| formula | case | theory | remark | ionic polarization from formal charges [μC/cm²] |
|---|---|---|---|---|
| perovskite BaZrO3 with 2 N substituting for O and 1 O vacancy per 8 formula units | most stable configuration found, stress-free, Pm symmetry, pseudocubic setting (a ≤ b ≤ c) | DFT (PBEsol) | not checked against measurements; functionals disagree on whether it's polar; the cell is polar, so this may be a frozen ferroelectric's response; its symmetry isn't settled; includes local shifts around the defects | 2.2 |
| KNbO3 with the perovskite structure | biaxially strained (110) film, ε = 0%, space group R3m, pseudo-cubic frame with a ≤ b | DFT-LDA | not checked against measurements; the cell is polar, so this may be a frozen ferroelectric's response; one mode may be slightly unstable | 19.8 |
| rutile TiO2 supercell (16 formula units) with 1 Be and 1 W substituting for Ti atoms | most stable configuration found, cell and ions fully relaxed, P1 symmetry, ideal rutile axes (a ≤ b) | r²SCAN+rVV10 | not checked against measurements; the rutile cell is partly reconstructed; the rutile cell can't hold a distortion that may lower it; the cell is polar, so this may be a frozen ferroelectric's response; undoped rutile TiO2 comes out much too soft; includes local shifts around the defects | 15.1 |
| rutile TiO2 with 1 Ti replaced by Sb and 1 O by N in a supercell of 16 formula units | energetically most favorable arrangement found, stress-free monoclinic cell (Cm), referred to ideal rutile axes with a ≤ b | DFT (PBEsol) | not checked against measurements; functionals disagree on whether it's polar; the cell is polar, so this may be a frozen ferroelectric's response; undoped rutile TiO2 comes out much too soft; includes local shifts around the defects | 6.4 |
| rutile TiO2 with 1 Gd for Ti and 1 interstitial H in 16 formula units | lowest arrangement found, stress-free, space group P1, the ideal rutile cell's axes a ≤ b | DFT-LDA | not checked against measurements; the rutile cell can't hold a distortion that may lower it; the cell is polar, so this may be a frozen ferroelectric's response; undoped rutile TiO2 comes out much too soft; includes local shifts around the defects | 8.7 |